{"formula": "Si(100)-(2×1) with 0.5 ML OH and 0.5 ML H, one of each per dimer, every OH on the same side of the dimer row", "case": "reaction O-H* + GaMe3 → O-GaMe2* + CH4 (first ligand exchange), in-plane supercell area 1.18 nm²", "xc": "transition-state theory on HSE06-D3(BJ)//r2SCAN+rVV10", "remark": "r2SCAN+rVV10 missed its lab check on barriers", "base-10 logarithm of the rate constant (s⁻¹) at 300 °C, with the adsorbed state as the initial state": 6.0, "base-10 logarithm of the rate constant (s⁻¹) at 400 °C, with the adsorbed state as the initial state": 7.1}
{"formula": "H-terminated Si(001)-(2×1) except at the reaction site", "case": "reaction SiH2Cl2(g) → SiH2Cl* + Cl* (dissociative adsorption; SiH2Cl goes to the Si atom and Cl to the Ge atom) at neighbouring atoms of two dimers in one row (bare Si and bare Ge), in-plane supercell area 2.36 nm²", "xc": "transition-state theory on r2SCAN+rVV10", "remark": "this method missed its lab check on barriers", "base-10 logarithm of the rate constant (s⁻¹) at 800 °C, with the adsorbed state as the initial state": 10.9, "base-10 logarithm of the rate constant (s⁻¹) at 1000 °C, with the adsorbed state as the initial state": 11.0}
{"formula": "Mo(110) with 5.4 Cl per nm² on its terrace", "case": "etch step *MoO2Cl + *Cl → MoO2Cl2(g) (the Mo is an adatom, and takes Cl from the terrace), 1.12 nm² cell", "xc": "transition-state theory on RPBE//r2SCAN+rVV10", "remark": "not checked against measurements; the products lie above the transition state", "log10 of the barrier-crossing rate constant in s⁻¹ from the initial state, 25 °C": 10.4, "log10 of the barrier-crossing rate constant in s⁻¹ from the initial state, 250 °C": 11.4, "log10 of the barrier-crossing rate constant in s⁻¹ from the initial state, 600 °C": 11.9}
{"formula": "amorphous SiO2 with 4.1 OH per nm²", "case": "reaction O-SiCl3* + H2O → O-SiCl2(OH)* + HCl (co-reactant's ligand exchange; following O-H* + SiCl4 → O-SiCl3* + HCl; the grafted Si is bonded to one O of the surface), 1.45 nm² cell", "xc": "transition-state theory on RPBE//r2SCAN+rVV10", "remark": "r2SCAN+rVV10 missed its lab check on barriers; a higher saddle may lie on the way; one patch of a glass that a learned potential made", "base-10 logarithm of the rate constant (s⁻¹) at 300 °C, with the adsorbed state as the initial state": 0.6, "base-10 logarithm of the rate constant (s⁻¹) at 400 °C, with the adsorbed state as the initial state": 2.0}
{"formula": "otherwise clean Si(001)-2×1, with one C atom in the nearest like top site that isn't bonded to the site", "case": "reaction SiH3* → SiH2* + H* (decomposition of an adsorbed fragment; the group's H moves to a surface Si atom that is three or more bonds from its site, and its Si atom bonds to a surface Si atom that is bonded to its site) at the two atoms of one dimer (Si-SiH3 and Si-H), 2.36 nm² cell", "xc": "transition-state theory on rev-vdW-DF2//r2SCAN+rVV10", "remark": "r2SCAN+rVV10 missed its lab check on barriers; a bare dimer is flat rather than buckled in some state; a lower path may exist; a spin crossing wasn't calculated; a structure isn't fully relaxed; its electronic state is in doubt", "log10 of the rate coefficient for crossing the barrier, in s⁻¹, at 400 °C": 4.7, "log10 of the rate coefficient for crossing the barrier, in s⁻¹, at 600 °C": 6.5, "log10 of the rate coefficient for crossing the barrier, in s⁻¹, at 800 °C": 7.6, "log10 of the rate coefficient for crossing the barrier, in s⁻¹, at 1000 °C": 8.4}
{"formula": "germanium (100)-(2×1) whose dimers each hold one OH and one hydrogen, with all OH on the same side of the row", "case": "etch step (*Ge)2(*GeH)Ge(OH) + HF(g) + H2O(g) → (*Ge)2(*GeH)GeF + H2O(g) + H2O(g) (HF replacing OH, with H2O as the proton's relay), at a site where one Ge atom starts bonded to O at 1.80, Ge at 2.44, Ge at 2.45, Ge at 2.51 Å, 1.28 nm² cell", "xc": "transition-state theory on HSE06-D3(BJ)//r2SCAN+rVV10", "remark": "r2SCAN+rVV10 missed its lab check on barriers; the products lie above the transition state", "base-10 logarithm of the forward rate constant in s⁻¹ at 25 °C, with the adsorbed state as the initial state": 2.4, "base-10 logarithm of the forward rate constant in s⁻¹ at 250 °C, with the adsorbed state as the initial state": 6.6, "base-10 logarithm of the forward rate constant in s⁻¹ at 600 °C, with the adsorbed state as the initial state": 8.8}
{"formula": "otherwise uncovered (11-20) surface of GaN", "case": "reaction H* + H* → H2(g) (recombinative desorption) at two bonded surface atoms (Ga-H and N-H), in-plane supercell area 1.14 nm²", "xc": "transition-state theory on HSE06-D3(BJ)//r2SCAN+rVV10", "remark": "r2SCAN+rVV10 missed its lab check on barriers", "log10 of the rate coefficient for crossing the barrier, in s⁻¹, at 700 °C": 2.6, "log10 of the rate coefficient for crossing the barrier, in s⁻¹, at 900 °C": 4.4, "log10 of the rate coefficient for crossing the barrier, in s⁻¹, at 1100 °C": 5.7}
{"formula": "hydroxylated (-111) surface of monoclinic ZrO2, bearing 4.5 bridging OH groups per square nanometre", "case": "reaction O-H* + HfCl4 → O-HfCl3* + HCl (first ligand exchange), in-plane supercell area 1.33 nm²", "xc": "transition-state theory on HSE06-D3(BJ)//r2SCAN+rVV10", "remark": "r2SCAN+rVV10 missed its lab check on barriers; a more strongly bound state lies off this path; the products lie above the transition state", "base-10 logarithm of the rate constant (s⁻¹) at 100 °C, with the adsorbed state as the initial state": -0.2, "base-10 logarithm of the rate constant (s⁻¹) at 200 °C, with the adsorbed state as the initial state": 2.4, "base-10 logarithm of the rate constant (s⁻¹) at 300 °C, with the adsorbed state as the initial state": 4.1, "base-10 logarithm of the rate constant (s⁻¹) at 400 °C, with the adsorbed state as the initial state": 5.3}